First-principles data

compound	space group	functional	result
BaLaMnO4	Pnma	r²SCAN+U	maximum sphere-projected spin moment 3.15 μ_B; ΔE (lowest non-altermagnetic order minus lowest altermagnetic order) -6.4 meV per magnetic atom
La-Y-Co compound LaYCo2	Amm2, #38	DFT-r2SCAN	maximum sphere-projected spin moment 1.58 μ_B
silver manganese sulfide AgMnS2	Cm, #8	DFT-r2SCAN	maximum sphere-projected spin moment 3.66 μ_B
Ta-Nb-Fe compound Ta2Nb3Fe	Cmmm, #65	DFT-r2SCAN	maximum sphere-projected spin moment 2.01 μ_B
CsTl2FeCl5	I4/mcm	r²SCAN+U+rVV10	maximum sphere-projected spin moment 3.48 μ_B
Mn-Pd-Au compound MnPd6Au5	Cmmm, #65	DFT-r2SCAN	maximum sphere-projected spin moment 4.25 μ_B
magnesium nickel vanadium oxide Mg14NiVO16	P4/mmm, #123	r²SCAN+U	maximum sphere-projected spin moment 2.19 μ_B
calcium manganese nitride Ca2MnN3	Cmce, #64	DFT-r2SCAN	maximum sphere-projected spin moment 1.27 μ_B; ΔE (lowest non-altermagnetic order minus lowest altermagnetic order) -7.6 meV per magnetic atom
Ti3V3Pt2	Pmm2	DFT-r2SCAN	maximum sphere-projected spin moment 0.92 μ_B
Mn3PS8	R-3m, #166	r²SCAN+rVV10	maximum sphere-projected spin moment 2.79 μ_B
Ce-Cu-Cd compound Ce2Cu2Cd	C2/m, #12	DFT-r2SCAN	maximum sphere-projected spin moment 1.01 μ_B
Y-Zr-Co compound Y4ZrCo5	P4/mmm, #123	DFT-r2SCAN	maximum sphere-projected spin moment 1.47 μ_B
cobalt zinc silicide Co2ZnSi	Fm-3m, #225	DFT-r2SCAN	maximum sphere-projected spin moment 0.63 μ_B
NaYb(CO3)2	Pmc21, #26	DFT-r2SCAN	maximum sphere-projected spin moment 0.85 μ_B; ΔE (lowest non-altermagnetic order minus lowest altermagnetic order) -1.6 meV per magnetic atom
Hf-Ti-Mn compound HfTi3Mn8	P3m1, #156	DFT-r2SCAN	maximum sphere-projected spin moment 2.98 μ_B
Cr4Ga2CN	P-3m1, #164	DFT-r2SCAN	maximum sphere-projected spin moment 2.23 μ_B
Na3Sc3NpSe8	R-3m	r²SCAN+rVV10	maximum sphere-projected spin moment 3.04 μ_B
C3H5Cl3MnN2	C2/c	r²SCAN+rVV10	maximum sphere-projected spin moment 4.38 μ_B; ΔE (lowest non-altermagnetic order minus lowest altermagnetic order) -4.6 meV per magnetic atom
calcium copper chromium sulfide CaCuCrS3	P21/m, #11	DFT-r2SCAN	maximum sphere-projected spin moment 2.76 μ_B
calcium copper fluoride CaCu2F11	I4/mcm, #140	DFT-r2SCAN	maximum sphere-projected spin moment 0.32 μ_B; avg. spin splitting (VBM − 1 eV to VBM) 0.014 eV; average spin splitting within 1 eV above the conduction band minimum 0.032 eV; ΔE (lowest non-altermagnetic order minus lowest altermagnetic order) 0.0 meV per magnetic atom
calcium titanium tantalum oxide Ca2TiTaO6	C2/m, #12	r²SCAN+U	maximum sphere-projected spin moment 0.65 μ_B
iron aluminum germanide Fe2AlGe	P4/mmm, #123	DFT-r2SCAN	maximum sphere-projected spin moment 1.91 μ_B; avg. spin splitting (VBM − 1 eV to VBM) 0.130 eV; average spin splitting within 1 eV above the conduction band minimum 0.18 eV
Co-Ni-In compound Co4NiIn5	P4/mmm, #123	DFT-r2SCAN	maximum sphere-projected spin moment 1.24 μ_B
Mn4Ga2CN	P-3m1, #164	DFT-r2SCAN	maximum sphere-projected spin moment 3.09 μ_B